Simulation summary

Task: estimate the DFT (PBEsol) result for an indium-for-zinc substitution (In(Zn)) (site 1 of 5) in HgZn5S3Te3 (P3m1, #156) (1 of 15 replaced) (remark: doubtful: the moment doesn't fit the electron count, so bands are partly filled on this k-mesh).
Answer: total magnetization of the cell 0.784 μ_B and largest local spin magnetic moment μ_spin 0.202 μ_B

Task: estimate the r2SCAN meta-GGA result for a platinum-for-gallium substitution (Pt(Ga)) in Heusler Co2MnGa (1 of 8 replaced).
Answer: length of lattice vector a 5.727 angstrom, avg. dopant–NN distance (8 neighbors) 2.486 angstrom and relative variation of the volume per atom 2.622 %

Task: estimate the r2SCAN+SOC result for the (11-20) face of TiTaAlN (P-6m2, #187) (7.5 Å thick film).
Answer: vacuum work function 3.52 eV

Q: What does r2SCAN+D3(BJ) give for the (010) face of Sc3Ga2N5 (Immm, #71) (6.7 Å thick film)?
A: The surface formation energy is 1.44 J/m².